r²SCAN gives N<sub>8</sub>O<sub>6</sub>P<sub>6</sub>Sr<sub>3</sub> in P-3, No. 147 an electron density-of-states effective mass of 0.72 m_e, a conduction-band effective DOS at 300 K of 1.5e+19 cm⁻³, a gap to the next-higher conduction band of 0.59 eV, a hole effective mass of 1.5 m_e, an effective hole mass for density of states calculations of 3.3 m_e and an effective density of states in the valence band at 300 K of 1.5e+20 cm⁻³.

r²SCAN predicts that BaSr3Pu2N6 in C2/m has an electron density-of-states effective mass of 8.9 m_e, a conduction-band effective DOS at 300 K of 6.6e+20 cm⁻³, an energy difference from the first conduction band to the next with the same spin of 0.00 eV, a hole effective mass of 4.1 m_e, an effective hole mass for density of states calculations of 3.4 m_e and an effective density of states in the valence band at 300 K of 1.6e+20 cm⁻³.

r²SCAN predicts that Pr<sub>4</sub>CuO<sub>7</sub> (praseodymium copper oxide) in C2/m, No. 12 has an electron density-of-states effective mass of 5.3 m_e, a conduction-band effective DOS at 300 K of 3.1e+20 cm⁻³, an energy difference from the first conduction band to the next with the same spin of 1.86 eV, a hole effective mass of 0.79 m_e, an effective hole mass for density of states calculations of 3.0 m_e and an effective density of states in the valence band at 300 K of 1.3e+20 cm⁻³.

r²SCAN+rVV10 predicts that ZnMn<sub>2</sub>O<sub>8</sub> (zinc manganese oxide) in P-3, No. 147 has an electron density-of-states effective mass of 3.1 m_e, a conduction-band effective DOS at 300 K of 1.4e+20 cm⁻³, a gap to the next-higher conduction band of 0.35 eV, a hole effective mass of 3.8 m_e, an effective hole mass for density of states calculations of 16 m_e and an effective density of states in the valence band at 300 K of 1.5e+21 cm⁻³.

r²SCAN+rVV10 gives C6H11Cl13N2Zn6 in C2 an electron density-of-states effective mass of 0.65 m_e, a conduction-band effective DOS at 300 K of 1.3e+19 cm⁻³, a gap to the next-higher conduction band of 0.17 eV, a hole effective mass of 50 m_e, an effective hole mass for density of states calculations of 11 m_e and an effective density of states in the valence band at 300 K of 9.4e+20 cm⁻³.

r²SCAN+rVV10 predicts that Na<sub>2</sub>AgPaTe<sub>4</sub> (sodium silver protactinium telluride) in P2/m, No. 10 has an electron density-of-states effective mass of 10 m_e, a conduction-band effective DOS at 300 K of 8.3e+20 cm⁻³, a gap to the next-higher conduction band of 0.05 eV, a hole effective mass of 0.69 m_e, an effective hole mass for density of states calculations of 2.2 m_e and an effective density of states in the valence band at 300 K of 8e+19 cm⁻³.

r²SCAN predicts that TlAg<sub>2</sub>ScF<sub>6</sub> (thallium silver scandium fluoride) in R-3, No. 148 has an electron density-of-states effective mass of 1.6 m_e, a conduction-band effective DOS at 300 K of 5e+19 cm⁻³, a gap to the next-higher conduction band of 1.20 eV, a hole effective mass of 42 m_e, an effective hole mass for density of states calculations of 40 m_e and an effective density of states in the valence band at 300 K of 6.3e+21 cm⁻³.

r²SCAN+rVV10 predicts that CsSmSe4 in P4/nbm has an electron density-of-states effective mass of 1.8 m_e, a conduction-band effective DOS at 300 K of 6.1e+19 cm⁻³, a gap to the next-higher conduction band of 0.37 eV, a hole effective mass of 0.47 m_e, an effective hole mass for density of states calculations of 1.1 m_e and an effective density of states in the valence band at 300 K of 3e+19 cm⁻³.

r²SCAN predicts that Ac2MnNpO8 in P-1 has an electron density-of-states effective mass of 21 m_e, a conduction-band effective DOS at 300 K of 2.4e+21 cm⁻³, an energy difference from the first conduction band to the next with the same spin of 0.02 eV, a hole effective mass of 8.4 m_e, an effective hole mass for density of states calculations of 8.7 m_e and an effective density of states in the valence band at 300 K of 6.5e+20 cm⁻³.

r²SCAN gives BaMoO<sub>4</sub> (barium molybdenum oxide) in P2<sub>1</sub>/m, No. 11 an electron density-of-states effective mass of 15 m_e, a conduction-band effective DOS at 300 K of 1.4e+21 cm⁻³, a gap to the next-higher conduction band of 0.00 eV, a hole effective mass of 3.7 m_e, an effective hole mass for density of states calculations of 7.9 m_e and an effective density of states in the valence band at 300 K of 5.6e+20 cm⁻³.

r²SCAN gives CdPaF<sub>6</sub> (cadmium protactinium fluoride) in Fm-3m, No. 225 an electron density-of-states effective mass of 1.4 m_e, a conduction-band effective DOS at 300 K of 4.1e+19 cm⁻³, an energy difference from the first conduction band to the next with the same spin of 0.46 eV, an energy distance to the bottom of the conduction band of opposite spin of 0.05 eV, an effective hole mass for density of states calculations of 32 m_e and an effective density of states in the valence band at 300 K of 4.6e+21 cm⁻³.

r²SCAN+U gives NpV<sub>2</sub>O<sub>6</sub> (neptunium vanadium oxide) in C2/m, No. 12 an electron density-of-states effective mass of 8.4 m_e, a conduction-band effective DOS at 300 K of 6.1e+20 cm⁻³, an energy difference from the first conduction band to the next with the same spin of 0.03 eV, an energy distance to the bottom of the conduction band of opposite spin of 0.90 eV, a hole effective mass of 3.5 m_e and an effective hole mass for density of states calculations of 3.3 m_e.

r²SCAN+rVV10 gives C<sub>8</sub>H<sub>12</sub>N<sub>2</sub>O<sub>6</sub> in P2<sub>1</sub>, No. 4 an electron density-of-states effective mass of 4.2 m_e, a conduction-band effective DOS at 300 K of 2.1e+20 cm⁻³, a gap to the next-higher conduction band of 0.23 eV, a hole effective mass of 25 m_e, an effective hole mass for density of states calculations of 14 m_e and an effective density of states in the valence band at 300 K of 1.3e+21 cm⁻³.

r²SCAN predicts that Rb<sub>2</sub>NpNb<sub>3</sub>O<sub>12</sub> (rubidium neptunium niobium oxide) in R-3m, No. 166 has an electron density-of-states effective mass of 38 m_e, a conduction-band effective DOS at 300 K of 6e+21 cm⁻³, a gap to the next-higher conduction band of 0.47 eV, a hole effective mass of 2.9 m_e, an effective hole mass for density of states calculations of 6.0 m_e and an effective density of states in the valence band at 300 K of 3.7e+20 cm⁻³.

r²SCAN predicts that PbAl2Si2O8 in C2/c has an electron density-of-states effective mass of 1.1 m_e, a conduction-band effective DOS at 300 K of 3e+19 cm⁻³, a gap to the next-higher conduction band of 0.06 eV, a hole effective mass of 11 m_e, an effective hole mass for density of states calculations of 10 m_e and an effective density of states in the valence band at 300 K of 8.3e+20 cm⁻³.

r²SCAN+rVV10 predicts that Cl<sub>10</sub>H<sub>30</sub>N<sub>10</sub>ReRu<sub>2</sub> in C2/m, No. 12 has an electron density-of-states effective mass of 14 m_e, a conduction-band effective DOS at 300 K of 1.3e+21 cm⁻³, an energy difference from the first conduction band to the next with the same spin of 0.00 eV, a hole effective mass of 26 m_e, an effective hole mass for density of states calculations of 8.6 m_e and an effective density of states in the valence band at 300 K of 6.3e+20 cm⁻³.

r²SCAN gives K<sub>3</sub>Cu<sub>2</sub>Cl<sub>9</sub> (potassium copper chloride) in P-3m1, No. 164 an electron density-of-states effective mass of 1.7 m_e, a conduction-band effective DOS at 300 K of 5.4e+19 cm⁻³, an energy difference from the first conduction band to the next with the same spin of 0.45 eV, a hole effective mass of 2.3 m_e, an effective hole mass for density of states calculations of 6.0 m_e and an effective density of states in the valence band at 300 K of 3.7e+20 cm⁻³.

r²SCAN gives Al<sub>2</sub>FK<sub>4</sub>Nb<sub>11</sub>O<sub>20</sub> in I4/mmm, No. 139 an electron density-of-states effective mass of 7.4 m_e, a conduction-band effective DOS at 300 K of 5.1e+20 cm⁻³, a gap to the next-higher conduction band of 0.01 eV, a hole effective mass of 4.1 m_e, an effective hole mass for density of states calculations of 7.5 m_e and an effective density of states in the valence band at 300 K of 5.2e+20 cm⁻³.

r²SCAN gives FO<sub>2</sub>V in P2<sub>1</sub>2<sub>1</sub>2<sub>1</sub>, No. 19 an electron density-of-states effective mass of 13 m_e, a conduction-band effective DOS at 300 K of 1.2e+21 cm⁻³, a gap to the next-higher conduction band of 0.00 eV, a hole effective mass of 2.9 m_e, an effective hole mass for density of states calculations of 10 m_e and an effective density of states in the valence band at 300 K of 8.4e+20 cm⁻³.

r²SCAN+rVV10 gives C<sub>5</sub>H<sub>4</sub>CuN<sub>3</sub>O in Pnma, No. 62 an electron density-of-states effective mass of 7.8 m_e, a conduction-band effective DOS at 300 K of 5.5e+20 cm⁻³, a gap to the next-higher conduction band of 0.00 eV, a hole effective mass of 8.1 m_e, an effective hole mass for density of states calculations of 13 m_e and an effective density of states in the valence band at 300 K of 1.2e+21 cm⁻³.

r²SCAN+U gives H<sub>2</sub>NaO<sub>8</sub>P<sub>2</sub>V in C2/c, No. 15 an electron density-of-states effective mass of 16 m_e, a conduction-band effective DOS at 300 K of 1.6e+21 cm⁻³, an energy difference from the first conduction band to the next with the same spin of 0.00 eV, a hole effective mass of 19 m_e, an effective hole mass for density of states calculations of 14 m_e and an effective density of states in the valence band at 300 K of 1.3e+21 cm⁻³.

r²SCAN+rVV10 predicts that Cs2NbI4F2 in I4/mmm has an electron density-of-states effective mass of 11 m_e, a conduction-band effective DOS at 300 K of 8.7e+20 cm⁻³, an energy difference from the first conduction band to the next with the same spin of 0.00 eV, a hole effective mass of 8.1 m_e, an effective hole mass for density of states calculations of 5.2 m_e and an effective density of states in the valence band at 300 K of 3e+20 cm⁻³.

r²SCAN+rVV10 predicts that SrIn2USe4 in P2/m has an electron density-of-states effective mass of 2.4 m_e, a conduction-band effective DOS at 300 K of 9e+19 cm⁻³, an energy difference from the first conduction band to the next with the same spin of 0.18 eV, a hole effective mass of 0.87 m_e, an effective hole mass for density of states calculations of 0.94 m_e and an effective density of states in the valence band at 300 K of 2.3e+19 cm⁻³.

r²SCAN+rVV10 gives CdClSb in Ima2, No. 46 an electron density-of-states effective mass of 0.38 m_e, a conduction-band effective DOS at 300 K of 5.8e+18 cm⁻³, a gap to the next-higher conduction band of 1.38 eV, a hole effective mass of 0.27 m_e, an effective hole mass for density of states calculations of 0.43 m_e and an effective density of states in the valence band at 300 K of 7.1e+18 cm⁻³.